DFT results

Q: What does HSE06 ΔSCF on r²SCAN geometries give for F on O's site next to La on Hf's site in HfSiO4 (I41/amd) (charge 0, atom: Hf with 7 O at 2.06 to 2.34 Å and 1 F at 2.43 Å, 2.4 Å from the defect) (remark: such values missed their lab check, which had only other elements; the frozen core may make Hf's shifts 10 to 20% too large)?
A: The ΔE_B(Hf 4f) relative to the perfect crystal is 0.34 eV.

Q: What does HSE06 ΔSCF on r²SCAN geometries give for Hf on Al's site next to a vacancy of O in rhombohedral LaAlO3 (R-3c) (charge +1, atom: Hf with 5 O at 2.01 to 2.03 Å, part of the defect) (remark: such values missed their lab check, which had only other elements; the frozen core may make Hf's shifts 10 to 20% too large)?
A: The Hf 4f BE shift referenced to the hafnium-on-aluminum defect with charge +1 is -0.14 eV.

Q: What does HSE06 ΔSCF on r²SCAN geometries give for C(O)-La(Hf) in ZrHfO4 (Pc) (polar orthorhombic phase, Hf and Zr in alternate (001) planes, charge -1, on the O site with 2 Hf at 2.12 to 2.24 Å and 2 Zr at 2.15 to 2.26 Å, atom: Hf with 6 O at 2.02 to 2.26 Å and 1 C at 2.13 Å, 2.1 Å from the defect) (remark: such values missed their lab check, which had only other elements; the frozen core may make Hf's shifts 10 to 20% too large)?
A: The ΔE_B(Hf 4f) relative to the perfect crystal is -1.01 eV.

Q: What does LAK ΔSCF on r²SCAN geometries give for a Hf atom (bonded to 1 H at 2.04 Å and 6 O at 2.06 to 2.26 Å; bonded to the added H; 2.9 Å into the orthorhombic Hf0.5Zr0.5O2 from the electrode's outer plane that the polarization points towards) at interstitial H (1.4 Å outside the electrode's outer plane that the polarization points towards) in a stack of orthorhombic Hf0.5Zr0.5O2 between W(001) electrodes (remark: atoms' shifts narrowly missed their lab check; one small model of the interface; without the defect, a final state screened by an electron from the metal, up to 1 eV under the poorly screened one; a final state screened by an electron from the metal, up to 1 eV under the poorly screened one; the frozen core made Hf's shifts 21% too large in test molecules)?
A: The ΔE_B(Hf 4f) relative to the same atom in the defect-free system is 0.17 eV.

Task: estimate the PBEsol ΔSCF on HSE06+D3(BJ) geometries result for a Hf atom (bonded to 6 O at 2.06 to 2.29 Å and 1 Cl at 2.47 Å; bonded to the added Cl; 2.7 Å into the amorphous HfO2 from the interface) at an O dangling bond (backed by two Hf) with Cl in place of the O (charge 0; 0.9 Å into the amorphous HfO2 from the interface) in a stack of amorphous HfO2/monolayer WSe2 stack (remark: atoms' shifts narrowly missed their lab check; one small model of the interface; the frozen core made Hf's shifts 21% too large in test molecules).
Answer: Hf 4f core-level shift with respect to the mean binding energy in the interior of a-HfO2 without the defect 0.02 eV, Hf 4f initial-state shift with respect to the average binding energy in the interior of the amorphous HfO2 without the defect 0.16 eV and final-state contribution to the Hf 4f core-level shift relative to the mean line inside defect-free amorphous HfO2 -0.14 eV

Q: What does r²SCAN ΔSCF on HSE06 geometries give for a Hf atom (bonded to 5 O at 2.00 to 2.07 Å; 2.7 Å from the defect's centre; 2.1 Å into the amorphous HfO2 from the SiO2/HfO2 interface nearest the channel's lower face) at interstitial H (charge +1; 2.4 Å into the amorphous HfO2 from the SiO2/HfO2 interface nearest the channel's lower face) in a stack of HfO2 on Si(110) with an interfacial SiO2 layer (remark: atoms' shifts narrowly missed their lab check; one small model of the interface; a final state kept from drawing electrons into an empty level; the frozen core made Hf's shifts 21% too large in test molecules)?
A: The Hf 4f core-level shift with respect to the mean binding energy in the interior of a-HfO2 without the defect is 0.34 eV.

Task: estimate the r²SCAN ΔSCF on HSE06+D3(BJ) geometries result for a Hf atom (bonded to 5 O at 1.92 to 2.19 Å; 2.5 Å from the defect's centre; 6.7 Å into the amorphous HfO2 from the interface) at an O vacancy (charge +2; 5.2 Å into the amorphous HfO2 from the interface) in a stack of amorphous HfO2 on monolayer WS2 (remark: atoms' shifts narrowly missed their lab check; one small model of the interface; includes a wider rearrangement of the stack; the frozen core made Hf's shifts 21% too large in test molecules).
Answer: ΔE_B(Hf 4f) relative to the same atom in the defect-free system 0.66 eV

Q: What does PBEsol ΔSCF on r²SCAN geometries give for a Hf atom (bonded to 5 O at 2.02 to 2.21 Å, 1 H at 2.14 Å and 1 N at 2.42 Å; bonded to the added H; 2.5 Å into the amorphous HfO2 from the electrode's outer plane) at interstitial H (1.6 Å into the amorphous HfO2 from the electrode's outer plane) in a stack of amorphous HfO2 capacitor with TiN(001) electrodes (remark: atoms' shifts narrowly missed their lab check; one small model of the interface; the stack has a lower, rebuilt form; includes a wider rearrangement of the stack; atoms move off their sites; without the defect, a final state screened by an electron from the metal, up to 1 eV under the poorly screened one; a final state screened by an electron from the metal, up to 1 eV under the poorly screened one; the frozen core made Hf's shifts 21% too large in test molecules)?
A: The ΔE_B(Hf 4f) relative to the same atom in the defect-free system is 0.83 eV, the contribution of initial-state effects to the hafnium 4f XPS shift compared with the same atom without the defect is 0.68 eV and the final-state (screening) contribution to the Hf 4f binding energy shift relative to the same atom in the defect-free structure is 0.15 eV.

Q: What does r²SCAN ΔSCF on HSE06 geometries give for a Hf atom (bonded to 6 O at 2.00 to 2.37 Å; 2.3 Å from the defect's centre; 3.6 Å into the amorphous HfO2 from the interface) at an O vacancy with added 2 H (charge +4; 5.3 Å into the amorphous HfO2 from the interface) in a stack of all-amorphous HfO2-on-InGaZnO4 stack (remark: atoms' shifts narrowly missed their lab check; one small model of the interface; includes a wider rearrangement of the stack; the passivant doesn't stay bonded at the defect; the frozen core made Hf's shifts 21% too large in test molecules)?
A: The ΔE_B(Hf 4f) relative to the same atom in the defect-free system is 0.37 eV.

Task: estimate the HSE06 ΔSCF on r²SCAN geometries result for Hf(Ga)-H(i) in monoclinic Ga2O3 (charge 0, on the Ga site with 6 O at 1.94 to 2.07 Å, atom: Hf with 1 H at 2.04 Å and 6 O at 2.04 to 2.26 Å, part of the defect) (remark: such values missed their lab check, which had only other elements; the frozen core may make Hf's shifts 10 to 20% too large).
Answer: Hf 4f BE shift referenced to the hafnium-on-gallium defect with charge +1 -0.72 eV

Q: What does HSE06 ΔSCF give for a Hf atom (bonded to 7 O at 2.05 to 2.52 Å; 4.7 Å from the defect's centre; 0.7 Å into the amorphous HfO2 from the interface) at an O vacancy with added H (charge +3; 1.1 Å into the amorphous In3GaZn2O8 from the interface) in a stack of all-amorphous HfO2-on-In3GaZn2O8 stack (remark: atoms' shifts narrowly missed their lab check; one small model of the interface; includes a wider rearrangement of the stack; atoms move off their sites; the passivant doesn't stay bonded at the defect; the frozen core made Hf's shifts 21% too large in test molecules)?
A: The Hf 4f core-level shift with respect to the mean binding energy in the interior of a-HfO2 without the defect is 0.82 eV.